At the DFT-PBE level, TiSiO4 (titanium orthosilicate) (Cmmm, no. 65) shows a volume of 9.4 Å³ per atom.
At the SevenNet-0 (machine-learned potential) level, CaTl2Si2 (P4mm) (+0.5% biaxial strain in the (110) plane) shows a volume of 30.8 Å³ per atom.